Calculated properties

r2SCAN gives Sr3Ag2Sn4 (C2/m, no. 12) a formation energy per atom of -0.57 eV atom⁻¹. r²SCAN+rVV10 predicts that LaPtBi2 (P4/nmm) has a Pt–Bi nearest-neighbor distance of 2.81 angstrom, a La–Pt nearest-neighbor distance of 3.26 angstrom and a nearest-neighbour Bi–Bi distance of 3.33 angstrom. r2SCAN gives MoFe14Ga (Cmmm, no. 65) a Ga NQCC (absolute value) of 8.13 MHz and a highest NQR transition frequency for Ga of 4.49 MHz. r²SCAN+rVV10 gives CH2O2·HF (Pnma, no. 62) a mean Bader charge on carbon atoms of 1.67 e, a mean Bader charge on hydrogen atoms of 0.53 e, a mean Bader charge on oxygen atoms of -1.24 e and a mean Bader charge on fluorine atoms of -0.78 e.